First-principles data

## monoclinic Al7InN4P4 (Cm, No. 8)
PET-OMat-S (machine-learned potential) results
Voigt–Reuss–Hill shear modulus: 59.63 GPa
Hill Young's modulus E_H: 152.3 GPa
highest Gamma-point phonon wavenumber of the calculated cell: 628.0 cm-1
mixing enthalpy with respect to Pmc21 In2NP and Pmc21 Al2NP: 36.83 meV atom⁻¹